HISS gives H_i in a-In-Sn-O (In:Sn = 9:1) (average over sites) (remark: a learned potential made the glass; not checked against measurements; some of its traps are shallow in r2SCAN, and may ionise in a larger cell) an energy difference at charge -1 (hydroxyl next to two trapped electrons minus hydride) of -0.02 eV.
DD-PBE0 predicts that H_i in a-Ga-Sn-O (Ga:Sn = 1:1) (average over sites) (remark: a learned potential made the glass; not checked against measurements; some of its traps are shallow in r2SCAN, and may ionise in a larger cell) has an energy difference at charge -1 (hydroxyl next to two trapped electrons minus hydride) of -1.12 eV.